With LAK on r2SCAN geometries, we obtain for a Ga atom (with a share of the trapped electrons; neighbours O at 1.94, 1.95 and 2.05 Å; nearest metal Zn at 2.42 Å; 4.25 Å from the defect) at interstitial H (charge -1; as a hydroxyl; nearest metals Zn at 2.6 Å, Zn at 2.6 Å, Zn at 2.6 Å, Zn at 2.7 Å and Zn at 2.7 Å) in amorphous gallium zinc oxide with an atomic Ga:Zn ratio of 2:1 (remark: such values missed their lab check; a learned potential made the glass; metals trap two of the electrons, and in HSE06 such forms are almost never as stable as charge +1; includes a lasting rearrangement of the glass) a ⁷¹Ga quadrupolar coupling constant C_Q of -27.9 MHz and an asymmetry η_Q of the quadrupole coupling tensor of 0.40.

With transition-state theory on r2SCAN+rVV10, we obtain for the reaction [C5H9O2]* + Mo(CO)6 → [C5H9O2]Mo(CO)5* + CO at a full inhibitor layer of pivalic acid (bound by tBuCOOH + NH2* → C5H9O2* + NH3; 3.4 per nm²), less one molecule per cell, on amorphous Si3N4 with 4.3 NH2 and 4.3 NH per nm² (1.16 nm² cell, gas at 10 Pa) (remark: not checked against measurements; its edge-sharing tetrahedra may be unusually reactive; one patch of a glass that a learned potential made; the slab has a lower form; with estimated vibrations) a log10 of the net rate per site in s⁻¹ at 150 °C, for this reaction in the absence of competing ones of -10.3, a log10 of the net rate per site in s⁻¹ at 250 °C, for this reaction in the absence of competing ones of -8.3 and a log10 of the net rate per site in s⁻¹ at 350 °C, for this reaction in the absence of competing ones of -6.9.

Calculations on interstitial boron in tetragonal rutile SnO₂ with r2SCAN with HSE06 band edges + a hydrogenic model with r2SCAN's band mass (remark: a lower state may be missing; an unsure finite-size correction; the host's gap may be too narrow) yield a (+3/+2) CTL above the VBM of 2.63 eV and a (+3/+2) CTL below the CBM of 0.22 eV.

Calculations on polar orthorhombic (Pca21) Hf0.5Zr0.5O2 with Al on 6.25% of the cation sites and compensating vacancies on 1.56% of the O sites ((001) film at -3% biaxial strain, one quasi-random Hf15Zr15Al2O63 cell, single domain, axis 1 the long one and 3 along the polarization as counted from fluorite) with DFT (PBEsol) (remark: not checked against measurements) yield an elastic stiffness coefficient c11 (Voigt notation) of 428 GPa, an elastic stiffness coefficient c22 (Voigt notation) of 399 GPa, an elastic stiffness coefficient c33 (Voigt notation) of 430 GPa, an elastic stiffness coefficient c23 (Voigt notation) of 162 GPa, an elastic stiffness coefficient c13 (Voigt notation) of 135 GPa and an elastic stiffness coefficient c12 (Voigt notation) of 207 GPa.

Calculations on Cu (Fm-3m, No. 225) (in tension along [100], other stresses relaxed) with DFT (r2SCAN) (remark: past the first instability in r2SCAN) yield an elastic strain energy per atom under a tensile strain of 25% of 211.3 meV per atom, an elastic strain energy per atom under a tensile strain of 25.6% of 220.8 meV per atom, an elastic strain energy per atom under a tensile strain of 26.2% of 230.8 meV per atom, an elastic strain energy per atom under a tensile strain of 27.5% of 250.9 meV per atom, an elastic strain energy per atom under a tensile strain of 30% of 292.3 meV per atom and an elastic strain energy per atom under a tensile strain of 32.5% of 334.9 meV per atom.

With ωB97X-D3(BJ), we obtain for gaseous Ni(CO)2(N2) (name: dicarbonyl(dinitrogen)nickel) a zero-point energy E_ZP of 0.638 eV, a lowest harmonic frequency of 64 cm⁻¹ and a maximum harmonic wavenumber ν̃_max of 2428 cm⁻¹.

With HSE06 on r2SCAN geometries, we obtain for an O atom (bonded to 4 Zn at 1.94 to 2.07 Å) in amorphous indium zinc oxide with an atomic In:Zn ratio of 1:3 (defect-free, quenched sample 2) (remark: such values missed their lab check; a learned potential made the glass) a ¹⁷O quadrupolar coupling constant C_Q of -3.64 MHz.

With transition-state theory on rev-vdW-DF2//r2SCAN+rVV10, we obtain for tricarbonyl(trimethylenemethane)ruthenium adsorbed on a full inhibitor layer of (dimethylamino)trimethylsilane (bound by SiMe3(NMe2) → SiC5H14N* + ½ H2; 0.9 per nm²) on bare Pnma-NiSi(010) (b < a, c) (1.13 nm² cell) (remark: not checked against measurements; the slab has a lower form; with estimated vibrations) an Arrhenius desorption activation energy of the intact molecule at 250 °C of 0.82 eV, a 150 °C rate constant for desorption as the intact molecule, as log10(k/s⁻¹) of 10.0, a 250 °C rate constant for desorption as the intact molecule, as log10(k/s⁻¹) of 11.8 and a 350 °C rate constant for desorption as the intact molecule, as log10(k/s⁻¹) of 13.1.

Calculations on a Zn atom (neighbours O at 1.97, 1.98, 1.99 and 2.09 Å; nearest metal Zn at 2.89 Å; 4.09 Å from the defect) at interstitial H (charge 0; as H on metal; nearest metals Zn at 1.7 Å, Ga at 3.0 Å, Zn at 3.4 Å, In at 3.4 Å and In at 3.5 Å) in amorphous mixed oxide of indium, gallium and zinc in the atomic proportions 2:1:2 with DFT (r2SCAN) (remark: a learned potential made the glass; the structure isn't a minimum in HSE06; the isotropic part lacks core polarization; this form is never the stable one in HSE06) yield a zinc-67 isotropic hyperfine constant of -2.6 MHz, a ⁶⁷Zn hyperfine tensor eigenvalue closest to zero of -1.5 MHz, a principal ⁶⁷Zn HFCC (middle in magnitude) of -2.6 MHz and a largest-magnitude principal value of the ⁶⁷Zn hyperfine tensor of -3.7 MHz.

Calculations on gaseous RuCl2(CO)3 (name: tricarbonyldichlororuthenium) with r2SCAN-D4//ωB97X-D3(BJ) (remark: not checked against measurements) yield a vertical ionisation energy (VIE) of 9.47 eV, an adiabatic ionisation energy of 9.34 eV, an electron affinity at the fixed neutral geometry of 2.33 eV, an electron affinity (adiabatic) of 2.88 eV and an anion vertical electron detachment energy (VEDE) of 3.21 eV.

With DFT (r2SCAN), we obtain for B-substituted wurtzite AlN (8.33% cation-site substitution) ((0001) film at -1% biaxial strain, one quasi-random Al44B4N48 cell, uniform polarization reversal through the layered hexagonal structure) (remark: not checked against measurements) an activation barrier for ferroelectric switching of 459.7 meV per formula unit and a reaction energy of polarization switching, E_final − E_initial, without dopant rearrangement of 0.0 meV per formula unit.

Calculations on substitutional Zn on the Ga site at the (111) extrinsic stacking fault in GaAs (F-43m, No. 216) (charge -1, relative to its site in the bulk on the polar fault's lower-energy side) with r2SCAN (VASP) (remark: not checked against measurements; uncertain by about 0.005 eV from the potential step across the fault) yield an E_site (cubic stacking, 1.2 Å from the fault midplane toward the anion face) of 0.015 eV, a relative energy of the site with local hexagonal stacking 2.0 Å from the fault midplane on the cation-face side of 0.008 eV, a site energy at 4.5 Å from the fault center toward the anion face (hexagonal stacking) of 0.005 eV, a segregation energy in a cubic-stacked layer 5.3 Å from the fault centre towards the cation face of 0.015 eV and a segregation energy in a cubic-stacked layer 8.6 Å from the fault centre towards the cation face of 0.004 eV.